First-principles data

We ran OFR2 on Br substituting for O (site 3 of 4) in CaAl2O4 (space group P21/m) (1 in 16) (remark: doubtful: it includes the strain energy of another functional's geometry) and found that its ΔE_sub is 7.1 eV. When rhombohedral ordered CdAl0.25Ga0.75AsS (space group R3m) is calculated with r2SCAN, the conduction-band effective mass is 0.09 m0. When monoclinic PtPdTe4 (space group C2/m) is calculated with HSE06, the density of states within about 0.4 eV of the Fermi energy is 0.348 states/eV per atom. When the triclinic CuNb2O6(100) surface (space group P-1) (d_slab = 10.9 Å) is calculated with HSE06 (remark: not the ground state), the ⟨dNN⟩ is 1.846 Å, the extent of the slab's atomic coordinates along the surface normal is 9.440 Å and the shortest interatomic contact is 1.772 Å. When YHfP2 (space group R-3m) is calculated with HISS+SOC, the density of states within about 0.2 eV of the Fermi energy is 0.282 states/eV per atom and the avg. Fermi velocity vF is 8.379 10⁵ m/s. When In replacing Si (site 2 of 3) in tetragonal ordered Sn0.1875Si0.3125Ge0.5 (space group I-4) (site fraction 1/10) is calculated with HSE06 (remark: doubtful: it includes the strain energy of another functional's geometry), the ΔE_sub is 0.7 eV. We ran r²SCAN+SOC on Ca replacing Pd (site 2 of 2) in D022 Pd3In (site fraction 1/24) and found that its density of states within about 0.4 eV of the Fermi energy is 0.390 states/eV per atom. When the trigonal MgCuAs(11-20) surface (space group P3m1) (d_slab = 6.2 Å) is calculated with HSE03, the conduction band minimum below the vacuum level is 4.1 eV. We ran PBEsol on tetragonal YSc2GaN (space group P4/mmm) and found that its density of states within about 0.4 eV of the Fermi energy is 0.435 states/eV per atom. When tetragonal Hf2CoRh (space group P4/mmm) is calculated with r2SCAN, the a-axis lattice constant is 3.186 Å, the lattice parameter c is 6.373 Å, the density is 13.32 g/cc, the ⟨dNN⟩ is 2.741 Å and the mean separation ⟨d⟩ between rhodium and its 14 closest neighbors is 2.964 Å. We ran r2SCAN on a neutral Ge vacancy defect (5-fold site) in tetragonal ordered LaRh2Ge1.5Si0.5 (space group P-4m2) (30 atoms per supercell) and found that its density of states within about 0.4 eV of the Fermi energy is 0.519 states/eV per atom. When the tetragonal Ti4Ru5Ge(101) surface (space group P4/mmm) (d_slab = 9.0 Å) is calculated with HSE06, the density of states within about 0.2 eV of the Fermi energy is 0.231 states/eV per atom. When Ni replacing In (site 1 of 2) in InSb-IV (space group Cmcm) (site fraction 1/12) is calculated with HSE06 (remark: doubtful: the cells may differ in a second way, such as a distortion that only some of them made, so their differences needn't come from the stated change), the density of states within about 0.4 eV of the Fermi energy is 0.332 states/eV per atom. When monoclinic HfSSe (space group C2/m) is calculated with rVV10, the conduction-band effective mass is 0.53 m0. When tetragonal MgIr2O6 (space group P42/mnm) is calculated with PBEsol, the density of states within about 0.4 eV of the Fermi energy is 0.507 states/eV per atom. When Te substituting for As in a sheet of AsP3 (1 in 12) is calculated with r²SCAN+rVV10, the ΔE_sub is 1.3 eV. When cubic NdTl3 (space group Pm-3m) is calculated with SOGGA, the density of states within about 0.4 eV of the Fermi energy is 1.902 states/eV per atom and the largest local spin magnetic moment μ_spin is 3.158 μB. We ran r2SCAN on a neutral Se-on-S antisite (site 1 of 9) in a sheet of ordered W0.4Mo0.6S1.8Se0.2 (30-atom simulation cell, with respect to the elemental phases) and found that its defect formation enthalpy ΔHf is 0.4 eV. When Al substituting for Pt (next to 8 Cu and 4 Pt) in Pt5PdCu6 (space group P2/m) (1 in 10) is calculated with r2SCAN, the density of states within about 0.4 eV of the Fermi energy is 0.672 states/eV per atom. We ran HSE06 on Ba2Sr3Ca (space group Amm2) and found that its Voigt–Reuss–Hill shear modulus is 5.24 GPa, its Young's modulus (Voigt–Reuss–Hill average) is 13.42 GPa, its frequency of the highest optical mode at Γ in the computed cell is 98.66 cm⁻¹, its alloy formation enthalpy from the P-62m parent compounds Ba5Ca and Sr5Ca is 8.913 meV atom⁻¹, its Voigt-Reuss-Hill Poisson ratio ν_VRH is 0.281 and its longitudinal acoustic velocity (polycrystalline average) is 2.511 km s⁻¹. We ran HSE06 on monoclinic ordered CdS0.75Te0.25 (space group Cm) and found that its mean atomic volume is 28 Å³ per atom. When the hexagonal ZrOsAs(10-10) surface (space group P-62m) (d_slab = 11.3 Å) is calculated with r2SCAN, the specific surface energy is 2.1 J/m2. We ran BLYP on a (010) film of Ca2Pt2Cd (about 9 Å thick, with Ni for the outermost Pt) and found that its work function is 2.3 eV. We ran HSE06 on Lu replacing Y (18-fold site) in hexagonal YPd3AuB (space group P6/mmm) (site fraction 1/6) and found that its density of states within about 0.4 eV of the Fermi energy is 0.302 states/eV per atom.